Heusler compound Ru$_2$CrSi(110) surface, thickness t = 6.2 Å by PBEsol (remark: not the ground state) → density of electronic states g(E) within roughly 0.2 eV on either side of the Fermi level 1.138 states/eV per atom, near-E$_F$ spin polarization 44.56 %, maximum spin magnetic moment on a single atom 1.995 μB
α-SnO (P4/nmm, no. 129), N-for-O substitution, 25% N doping, +1.2% biaxial strain in the (001) plane by LDA → density of electronic states g(E) within roughly 0.4 eV on either side of the Fermi level 0.221 states/eV per atom
PbMg(001) surface (C2/m, no. 12), thickness t = 21.4 Å by RPBE → density of electronic states g(E) within roughly 0.2 eV on either side of the Fermi level 0.433 states/eV per atom
WMoIrCo2Cu3 (Pm) by r²SCAN → mean separation ⟨d⟩ between cobalt and its 12 closest neighbors 2.611 Å, mean separation ⟨d⟩ between copper and its 12 closest neighbors 2.622 Å
GeSi$_2$N$_4$ (Cc, no. 9), neutral N-site vacancy (site 4 of 4), 28-atom host supercell, chemical potentials taken from the elemental phases by SCAN (remark: doubtful: it includes the strain energy of another functional's geometry) → formation enthalpy 5.6 eV
AlIn$_2$Cu$_3$O$_6$(100) surface (C2/m, no. 12), thickness t = 15.2 Å by PBE → ionization potential 5.0 eV
Ga$_2$InN$_3$ (I$\bar{4}$m2, no. 119), neutral In-site vacancy, supercell of 30 atoms by HSE06@PBE (remark: doubtful) → calculated max. energy gap near E$_F$ 0.492 eV
L11 CuNi, neutral interstitial B atom, supercell of 32 atoms by PBEsol → density of electronic states g(E) within roughly 0.4 eV on either side of the Fermi level 0.797 states/eV per atom, near-E$_F$ spin polarization -6.61 %, maximum spin magnetic moment on a single atom 0.090 μB
thortveitite-type V$_2$Cd$_2$O$_7$(110) surface, thickness t = 16.6 Å by r²SCAN → E$_{vac}$ − E$_{CBM}$ 4.6 eV
ordered MgS$_{0.5}$Se$_{0.5}$(11$\bar{2}$0) surface (R3m, no. 160), thickness t = 18.2 Å by PBE (remark: doubtful: it includes the strain energy of another functional's geometry) → γ$_{surf}$ 0.5 J m⁻²
Ca3Ag3As2P (P-62m) by LDA (remark: doubtful) → elastic stiffness constant C$_{44}$ 50.02 GPa, Poisson's ratio ν$_H$ in the Hill approximation 0.252, longitudinal acoustic velocity (polycrystalline average) 4.930 km/s, transverse acoustic velocity v$_T$ in polycrystalline form 2.837 km/s, elastic-constant Debye temperature T$_D$ 348.3 K
PdSeS (Pca2$_1$, no. 29) by PBE (remark: doubtful: it includes the strain energy of another functional's geometry) → enthalpy of formation -0.2 eV/atom
PbF$_2$(001) surface (P4$_1$2$_1$2, no. 92), thickness t = 6.0 Å by optB86b-vdW (remark: doubtful: it includes the strain energy of another functional's geometry) → γ$_{surf}$ 0.5 J m⁻²
GeSi$_2$ (P3m1, no. 156), As-for-Si substitution (next to 3 Ge and 1 Si), sublattice concentration 1/16 by MS2 (remark: doubtful: it includes the strain energy of another functional's geometry) → substitutional energy 0.5 eV
Al$_2$InAs$_2$Sb(010) surface (Imm2, no. 44), thickness t = 8.5 Å by PBEsol → E$_{vac}$ − E$_{CBM}$ 4.2 eV
Ta5As4 (I4/m), (110) surface, 6.9 Å film by r²SCAN (remark: doubtful: it includes the strain energy of another functional's geometry) → γ$_{surf}$ 1.1 J m⁻²
SiGe (P3m1), (11-20) surface, 7.9 Å film, hydrogen-capped by r²SCAN → E$_{surf}$ with the bulk solid and H$_2$ molecules as reference states 0.214 J m⁻²
BaMg2Bi2 (P-3m1), In substituting for Mg, under +1.5% of biaxial strain in the (0001) plane, 16.7% In by HSE06 (remark: doubtful) → total spin magnetic moment of the cell 0.250 μB, maximum spin magnetic moment on a single atom 0.022 μB
PbBr$_2$ (Pnma, no. 62), two-dimensional structure, layer count 2 by LDA → E$_{vac}$ − E$_{CBM}$ 4.7 eV
Ga$_2$AlIn$_3$S$_6$, two-dimensional structure by HSE06 → calculated VBM–CBM gap 3.0 eV
C54 TiGe2 (Fddd), (010) surface, 6.5 Å film by PBE+rVV10L → density of electronic states g(E) within roughly 0.2 eV on either side of the Fermi level 0.516 states/eV per atom
galena (PbS), (110)-oriented surface, thickness t = 8.3 Å by LDA → E$_{vac}$ − E$_{CBM}$ 3.7 eV [measured: PbS (Fm-3m): electron affinity = 4.6 eV (300 K)]
La2SSe2 (P-6m2), (11-20) surface, 9.3 Å film by PBEsol → ionization potential 3.8 eV
hexagonal FeTe (P63/mmc), (10-10) surface, 10.7 Å film by CHGNet 0.3.0 (machine-learned potential) → γ$_{surf}$ 0.3 J m⁻²